We ran DFT-HSE06 on C at O's lattice site in an m-ZrO₂(010) stack between TiN(001) electrodes, excess O 5.5 nm⁻² (interface 1, 0.8 Å from the electrode's outermost plane, site bonded to 1 Ti and 2 Zr, 9.2×10¹³ /cm²) (remark: one site in one model; the defect moves or rebonds away from this site; includes another atom's leaving its site; includes a wider rearrangement of the stack; its own relaxation would lower it; not checked against measurements) and found that its formation energy E_form at the metal electrode's Fermi level (chemical potentials from graphite and the O₂ molecule) is 4.19 eV. We ran ωB97X-D3(BJ) on gaseous GaMe2(NiPr2)⁺ (doublet, cation of: (diisopropylamido)dimethylgallium) and found that its stockholder (Hirshfeld) charge on Ga is 0.57 e, its net Hirshfeld charge of each methyl (CH3) ligand is -0.07 e, its Hirshfeld charge on the diisopropylamido ligand is 0.56 e, its Hirshfeld atomic spin population of gallium is 0.02, its Hirshfeld spin on each CH₃ ligand is 0.01 and its Hirshfeld spin population on the diisopropylamido ligand is 0.95. When the gas-phase dissociative electron attachment e⁻ + Ti(SiH3)(OMe)3 → Ti(SiH3)(OMe)2 + OCH3⁻ is calculated with r²SCAN-D4//ωB97X-D3(BJ) (remark: not checked against measurements), the thermochemical threshold at 0 K is 3.05 eV. We ran ωB97M-V/SMD//B3LYP-D4 on Si–O bond cleavage in Si(OH)₃-OSi(OH)₃ (a cluster model of SiO₂) by HF in aqueous solution (associative pathway, 3 additional explicit waters, etchant concentration 1 mol/L) (remark: this method missed its lab check) and found that its electronic energy of the pre-reaction complex with respect to the separated reactants is -57.0 kJ mol⁻¹, its electronic energy of transition state 1 (silicon–fluorine bond formation) referenced to the infinitely separated reactants is -16.6 kJ mol⁻¹, its electronic energy change from the separated reactants to the first intermediate (adduct) is -46.9 kJ mol⁻¹, its electronic energy of the second saddle point (H transfer) relative to the separated-reactant asymptote is -35.1 kJ mol⁻¹, its electronic energy of the adduct intermediate IM2 with respect to the separated reactants is -39.8 kJ mol⁻¹ and its electronic energy of the third saddle point (Si-O breaking) relative to the separated-reactant limit is -35.1 kJ mol⁻¹. We ran HSE06-D3//r²SCAN+rVV10 on AlMe3 adsorbed on bare Ge(100), with buckled dimers (p(2×2)) (coverage 0.78 per nm², intact) (remark: the same calculation in r2SCAN+rVV10 missed its lab check; at best metastable, as a reacted form is lower in r2SCAN+rVV10) and found that its ΔE_ads relative to ½ Al2(CH3)6(g) is -0.38 eV. We ran HSE06 on r²SCAN geometries on an In atom (bonded to 5 O; 2.89 Å from the defect) at an O vacancy holding two H (charge 0; as two H on metals; the missing O was bonded to 1 Ga and 3 Zn; nearest metals Zn at 2.0 Å, Zn at 2.1 Å, Ga at 2.6 Å, Zn at 2.8 Å and Zn at 3.3 Å) in amorphous In-Ga-Zn-O (In:Ga:Zn = 1:3:6) (remark: such values missed their lab check, which had only other elements; a learned potential made the glass) and found that its C_Q(¹¹⁵In) is -254 MHz. When gaseous SiHFClI (name: chlorofluoroiodosilane) is calculated with r²SCAN-D4//ωB97X-D3(BJ), the IP_ad is 9.78 eV. When the reaction HI* → H* + I* on Ru(0001) precovered with 5.9 I per nm² (1.02 nm² cell) is calculated with rev-vdW-DF2 (remark: this method missed its lab check on clean surfaces' barriers; the saddle is mainly another motion than the bond's breaking), the activation energy (Ea) relative to the adsorbed reactant state is 0.19 eV and the reverse Ea relative to isolated adsorbed products is 1.31 eV. When interstitial H in non-crystalline In-W oxide of metal ratio In:W = 14:1 (charge -1 (hydroxyl), O–In bond lengths 2.10 and 2.11 Å, H to next O 1.66 Å) is calculated with DFT-r2SCAN (remark: a learned potential made the glass; this method's wavenumbers just missed their lab check), the ν_O-H (harmonic) is 3023 cm⁻¹, the O–H distance is 1.000 Å and the Bader atomic charge of H is 0.62 e. We ran HSE06 ΔSCF on a Si atom (bonded to 3 O at 1.62 to 1.64 Å and 1 C at 1.87 Å; 3.2 Å from the defect's centre; 1.2 Å into the amorphous SiO2 from the interface at the C face (000-1) of 4H-SiC) at interstitial H (charge 0; spin moment 1 μB; 0.3 Å into the amorphous SiO2 from the interface at the C face (000-1) of 4H-SiC) in a stack of SiO2 on the polar faces of 4H-SiC (remark: atoms' shifts narrowly missed their lab check; one small model of the interface; the mean of any spin-split line; the frozen core made Si's shifts 12% too large in test molecules; includes this model's interface dipole) and found that its Si 2p XPS chemical shift from the mean binding energy in the defect-free 4H-SiC interior is 1.85 eV. We ran transition-state theory on r²SCAN+rVV10 on the reaction Al-O + H2O → Al-OH + H-O of one molecule with one Al-O bond in MgAl₂O₄ in non-crystalline form (scission of a representative 1.78 Å bond, with 4 O around the attacked aluminum and 3 Al around the leaving oxygen, whose other bonds lie 112° and 117° from it) (remark: not checked against measurements; a learned potential made the glass; other bonds change too; may be several orders of magnitude too high; the search is unsure in glasses with a metal; rough, as the saddle's unstable mode wasn't resolved; the attacked bond doesn't fully break; a higher saddle may lie on the way; no tunnelling or back reaction) and found that its log₁₀ k_eff (effective rate per bond in s⁻¹, equilibrium with 1 bar gas, 25 °C) is -19.4. We ran optB88-vdW//rev-vdW-DF2 on B2 RhAl (Pm-3m) and found that its heat of formation at 298 K from harmonic phonons is -1.072 eV atom⁻¹. When a magnesium dopant on a silicon site in 4H-SiC (4H, Si(k) site, q = -2) is calculated with DFT-HSE06, the on-site force constant of Mg along the softest direction is 13.5 eV/Å², the intermediate principal value of the onsite force-constant tensor Φii of the magnesium atom is 15.2 eV/Å² and the Mg self-force constant along the stiffest principal axis is 15.2 eV/Å². When the F⁻ + MnO₂⁺ ion-pair channel of gas-phase MnO₂F under electron impact is calculated with r²SCAN-D4//ωB97X-D3(BJ) (remark: not checked against measurements; the double hybrid and the other functionals disagree; a ground state's spin is unsure), the thermochemical threshold at 0 K is 11.49 eV. When regular silicon-silicon bond near the interface of SiO₂ on Si(001) (0.2 Å into the amorphous SiO2 from interface 2, total charge 0, reaction: Si-Si + H2 → Si-H + H-Si) is calculated with RPBE (remark: one path at one site in one model; a route with other bond changes is lower; not checked against measurements), the forward reaction barrier is 2.29 eV and the Ea,rev is 1.93 eV. We ran RPBE on rescaled r²SCAN geometries on (111) cleavage through a layer of substitutional Be on Cu sites in Cu (Fm-3m) (4.52 Be atoms/nm² (1 per 4 primitive surface cells), charge-neutral supercell, cleaved between atomic layers 2.06 Å apart) (remark: the same calculation in r2SCAN missed its lab check) and found that its E_seg per Be atom (bulk → relaxed cleavage surface, negative values weaken cohesion) is 0.19 eV and its relative change in relaxed W_sep vs. the pure crystal is 5.8 %. When the gas-phase reaction [BeF2]2 → 2 BeF2 is calculated with a collision-limit estimate on ωB97M(2)//PBE0-D3(BJ) (remark: not checked against measurements), the upper-bound log10 k(p→∞) at 200 °C, with k in s⁻¹ is 1.0, the upper-bound log10 k(p→∞) at 300 °C, with k in s⁻¹ is 3.8 and the upper-bound log10 k(p→∞) at 400 °C, with k in s⁻¹ is 5.7. We ran scalar-relativistic ωB97M-V on an isolated pair of neutral Si and In atoms (lowest electronic state found, head-on collision, by centre-of-mass energy) (remark: not checked against measurements) and found that its distance of closest approach r0 at E = 1 eV is 1.931 Å, its distance of closest approach r0 at E = 3 eV is 1.799 Å, its distance of closest approach r0 at E = 10 eV is 1.569 Å, its distance of closest approach r0 at E = 30 eV is 1.305 Å, its distance of closest approach r0 at E = 100 eV is 1.019 Å and its distance of closest approach r0 at E = 300 eV is 0.789 Å. When the gas-phase dissociative ionization e⁻ + TaCl5(thf) → TaCl5⁺ + THF + 2 e⁻ (thf: tetrahydrofuran) is calculated with r²SCAN-D4//ωB97X-D3(BJ) (remark: not checked against measurements), the thermochemical threshold at 0 K is 11.14 eV. We ran scalar-relativistic LDA on an isolated pair of neutral C and Al atoms (lowest electronic state found, relative to the separate atoms) (remark: not checked against measurements) and found that its interatomic potential energy U(r) at r = 0.3 Å is 861.8 eV, its interatomic potential energy U(r) at r = 0.35 Å is 604.3 eV, its interatomic potential energy U(r) at r = 0.4 Å is 430.5 eV, its interatomic potential energy U(r) at r = 0.45 Å is 311.5 eV, its interatomic potential energy U(r) at r = 0.5 Å is 229.1 eV and its interatomic potential energy U(r) at r = 0.6 Å is 130.3 eV. When interstitial H in non-crystalline Ga-Zn oxide of metal ratio Ga:Zn = 1:1 (mean value over the sites) is calculated with HISS (remark: a learned potential made the glass; leaves out levels buried in the valence band, so may be too shallow), the filled Kohn-Sham level of H relative to the conduction band minimum, charge -1 is -3.23 eV. We ran r²SCAN+rVV10 on Hf(NEtMe)4 adsorbed on fluorinated monoclinic HfO2(-111), with 18.3 F per nm² (coverage 0.76 × 10¹⁴ cm⁻², molecular state) (remark: the surface is metastable, as it has a lower form; a bond of the surface opens) and found that its surface preparation energy (distortion to the adsorption geometry) is 2.47 eV, its molecular deformation energy on adsorption is 1.30 eV, its adsorbate-surface interaction energy E_int at the adsorbed geometry is -5.35 eV and its dispersion component of the adsorption energy from the nonlocal correlation functional is -0.54 eV. We ran binary-encounter-Bethe (BEB) theory on Hartree-Fock orbitals with an ωB97M-V threshold on gaseous SiF4(NHMe2) (name: (dimethylamine)tetrafluorosilicon) (remark: not checked against measurements) and found that its total electron-impact ionization cross section Q_ion(12 eV) is 0.0222 Å², its total electron-impact ionization cross section Q_ion(15 eV) is 0.240 Å², its total electron-impact ionization cross section Q_ion(20 eV) is 1.74 Å², its total electron-impact ionization cross section Q_ion(30 eV) is 5.90 Å², its total electron-impact ionization cross section Q_ion(50 eV) is 10.4 Å² and its total electron-impact ionization cross section Q_ion(70 eV) is 12.1 Å². We ran RPBE//rev-vdW-DF2 on the reaction AlO* → Al* + O* on Mo(321) (remark: this method puts whole depositions too far uphill) and found that its ΔEr (each adsorbed species calculated separately) is 0.18 eV. When the reaction H(surface) + 1/2 I2(g) → I(surface) + 1/2 H2(g) on H-capped Si(100)-(2×1) dimer surface, one H per dimer atom, after I substitution of 3.4 H per square nanometre (surface unit cell of 1.18 nm²) is calculated with RPBE//r²SCAN+rVV10 (remark: r2SCAN+rVV10 missed its lab check on metals), the average ΔE of reaction over the coverage range from zero to the present coverage is -0.70 eV. We ran DFT (LDA) on calcium-doped HfO₂ in the polar Pca2_1 phase, Ca on 3.12% of cation sites with compensating V_O on 1.56% of O sites ((111) layer, +2% biaxial strain, one quasi-random Hf₃₁CaO₆₃ structure, lowest polarization-inversion path found with no constraint on the path, 32 formula units) (remark: not checked against measurements; the path passes a structure below both polar states) and found that its barrier height for polarization switching is 28.9 meV per formula unit. We ran r²SCAN + harmonic transition-state theory on Bᵢ migration in Rh (Fm-3m) (P_B₂H₆ = P_H₂ = 1 bar, hypothetical dilute solution with compound formation suppressed) (remark: this method missed its lab check on diffusivities; beyond the dilute limit, so only a formal value) and found that its log₁₀ of the permeability Φ (atoms m⁻¹ s⁻¹) at 100 °C is 1.8, its log₁₀ of the permeability Φ (atoms m⁻¹ s⁻¹) at 400 °C is 13.2 and its log₁₀ of the permeability Φ (atoms m⁻¹ s⁻¹) at 800 °C is 18.6. We ran r²SCAN+rVV10 on the reaction RuO4 → RuO3* + O* (dissociative adsorption) on bare Pt(111) (1.07 nm² cell) and found that its Bader charge of the reacting Pt atom at the transition state is 0.09 e, its Bader charge of the reacting Ru atom at the transition state is 1.89 e and its Bader charge of the reacting O atom at the transition state is -0.81 e. We ran ωB97X-D3(BJ) on the transition state of the gas-phase protolysis MoH2Cp2 + HCl → MoH2CpCl + CpH (singlet path) and found that its length of the Mo-C bond being cleaved is 2.21 Å, its Mayer bond order of the scissile molybdenum–carbon bond is 2.48, its length of the H-Cl bond being cleaved is 2.27 Å, its Mayer bond order of the scissile hydrogen–chlorine bond is 0.08, its d(Mo–Cl) of the forming bond is 3.34 Å and its forming-bond Mo-Cl Mayer BO is 0.27. We ran ωB97M-V//ωB97X-D3(BJ) on the gas-phase dissociative ionization e⁻ + IrF3Cl → IrF2Cl + F⁺ + 2 e⁻ (remark: not checked against measurements) and found that its thermochemical threshold at 0 K is 20.80 eV. When WAl₅(10-12) (P6₃22) (outer planes as cut: Al2/AlW/Al2/AlW at depths of 0.0/0.5/1.0/1.5 Å) is calculated with optB88-vdW//rev-vdW-DF2 (remark: not checked against measurements), the E_vac − EF is 4.30 eV. We ran transition-state theory on HSE06-D3(BJ)//r²SCAN+rVV10 on the etch step (*O)3Si(OH) + HF(g) → (*O)3SiF + H2O(g) (HF replacing OH) on hydroxylated α-cristobalite SiO₂(101) with 4.9 single silanols per nm² (surface unit cell of 1.63 nm²) (remark: r2SCAN+rVV10 missed its lab check on barriers) and found that its common logarithm of the reaction frequency per free site in s⁻¹ at 25 °C, gas supplied at 1 Torr is -8.3, its common logarithm of the reaction frequency per free site in s⁻¹ at 250 °C, gas supplied at 1 Torr is -3.8, its common logarithm of the reaction frequency per free site in s⁻¹ at 600 °C, gas supplied at 1 Torr is -1.3, its log10 of the first-order rate constant in s⁻¹ for reaction of the adsorbed reactant at 25 °C is -8.2, its log10 of the first-order rate constant in s⁻¹ for reaction of the adsorbed reactant at 250 °C is 0.7 and its log10 of the first-order rate constant in s⁻¹ for reaction of the adsorbed reactant at 600 °C is 5.4.